Computed values

PBEsol ΔSCF on r2SCAN+rVV10 geometries run on OH-terminated α-cristobalite SiO₂(101) bearing 4.9 single Si–OH groups per square nanometer, C atom (in a molecule with no bond to the surface; bonded to 2 H, C and S; one of 2 alike) of intact adsorbed Et2S, surface coverage 0.61 nm⁻² (remark: not checked against measurements) finished: core-level C 1s binding-energy shift (relative to C bonded to 2 H, C and S in gaseous Et2S) = -0.38 eV